[rMS-RPBEl] Mo2 S8 Ta1 Zr1 (No. 187), point defect V_Mo⁰, 36-atom cell: near-Fermi-level density of states (DOS, window half-width ≈ 0.4 eV) = 0.319 states/eV per atom
[r2SCAN] In2 Se1 (No. 12), (110) surface plane, 7.8 Å film: vacuum work function = 4.59 eV
[PBEsol] Y3PtGa3Sn2 (P-62m), (10-10) surface, 12.5 Å film: vacuum work function = 3.46 eV
[HSE06] Al1 Mo2 Ti1 (No. 216), (110) surface plane, 4.4 Å film: calculated Eg = 0.00 eV
[r²SCAN+SOC] Cd1 Cu2 Se4 Si1 (No. 39): calculated Eg = 0.00 eV
[HISS] InGa5TeSe5, neutral Ga vacancy (site 4 of 5) in a sheet, 36-atom cell (remark: doubtful): electron affinity = 5.54 eV
[PBEsol] Ni2 Np1 Si2 (No. 139), point defect V_Ni⁰, 40-atom cell, from the pure elements: defect formation enthalpy ΔHf = 1.77 eV
[LDA] Si1 Zr2 (No. 139): near-Fermi-level density of states (DOS, window half-width ≈ 0.2 eV) = 0.584 states/eV per atom
[r2SCAN] Cd3 Hg3 Se1 Te5 (No. 156): lattice parameter a = 4.595 angstrom, unit cell dimension c = 22.62 angstrom
[HISS] Pd4 Si3 Y2 Zn1 (No. 115), point defect V_Si⁰ (5-fold site), 30-atom cell: near-Fermi-level density of states (DOS, window half-width ≈ 0.4 eV) = 0.386 states/eV per atom
[HSE06] NaIO3 (Pnma), (100) surface, 12.8 Å film: ionization potential (IP) = 7.90 eV
[HSE06] Ge4 La3 Pt4 (No. 71), point defect Pt_i⁰, 33-atom cell: near-Fermi-level density of states (DOS, window half-width ≈ 0.4 eV) = 0.440 states/eV per atom